{"formula": "rhombohedral MoB2", "case": "Pd-for-Mo substitution (Pd(Mo)), x_Pd = 12.5%", "xc": "r2SCAN+SOC", "near-Fermi-level density of states (DOS, window half-width ≈ 0.4 eV) [states/eV per atom]": 0.350}
{"formula": "(11-20)-oriented PdNiCu2 surface", "sg": "R-3m, #166", "case": "7.8 Å thick film", "xc": "PBEsol", "magnetization M [μ_B/atom]": 0.10}
{"formula": "Mg5Se4Te", "sg": "I4/m", "xc": "PBEsol", "formation energy [eV per atom]": -1.16}
{"formula": "phi-AgIn2", "case": "Au-for-In substitution (Au(In)), 1 out of 16", "xc": "MACE-MPA-0 (machine-learned potential)", "substitution energy E_sub [eV]": -0.05}
{"formula": "FeAlGe", "sg": "I4mm, #107", "case": "Sb-for-Ge substitution (Sb(Ge)), 1 out of 9", "xc": "PET-OMat-S (machine-learned potential)", "substitution energy E_sub [eV]": 1.26}
{"formula": "L12 Ni3Sn", "sg": "Pm-3m", "case": "neutral Sn-on-Ni antisite, 32-atom cell, Sn-rich", "xc": "LDA", "remark": "doubtful: it includes the strain energy of another functional's geometry", "E_form [eV]": 1.27}
{"formula": "CaIn3", "sg": "P6_3/mmc, #194", "xc": "MS0", "near-Fermi-level density of states (DOS, window half-width ≈ 0.4 eV) [states/eV per atom]": 0.489}
{"formula": "SrLaIr2Ga2", "sg": "P-3m1", "case": "Ru substituting for Ir, 1 in 8", "xc": "MACE-MPA-0 (machine-learned potential)", "substitution energy E_sub [eV]": 1.05}
{"formula": "Hf2ZrSnS8", "sg": "C2/m, #12", "case": "freestanding sheet, N = 2 layers", "xc": "r2SCAN+D3(BJ)-ATM+SOC", "CBM depth below vacuum [eV]": 5.56}
{"formula": "TlF", "case": "thin (010)-oriented layer, ≈9 Å thick, Tl → Cs substitution at the outermost Tl sites", "xc": "GW (G₀W₀@r2SCAN)", "remark": "doubtful", "theoretical Eg [eV]": 5.56}
{"formula": "MoCo2Ni", "sg": "Fmmm, #69", "xc": "PBEsol", "near-Fermi-level density of states (DOS, window half-width ≈ 0.4 eV) [states/eV per atom]": 1.209, "Voigt–Reuss–Hill shear modulus [GPa]": 129.6, "Young's modulus (Voigt–Reuss–Hill average) [GPa]": 336.8, "ν (Hill average)": 0.300, "longitudinal sound velocity vl (polycrystalline) [km/s]": 6.714, "isotropic aggregate VS [km/s]": 3.589}
{"formula": "BaScCuSe3", "sg": "Cmcm, #63", "xc": "r²SCAN", "formation energy [eV per atom]": -1.74}